DFT-r2SCAN predicts that the (331) facet of Y2AgHg (Fm-3m) has a surface energy of 1.14 J/m2.
DFT-r2SCAN gives the (10-10) surface of Ag24SeS7F8 (R3) a surface energy of 0.40 J/m2.
DFT-r2SCAN predicts that the (100) facet of SrPd4Si4 (I4/m) has a surface energy of 1.01 J/m2.
DFT-r2SCAN gives the (100) surface of La9In4 (I4/m) (remark: perhaps lowered by a distortion) a surface energy of 0.83 J/m2.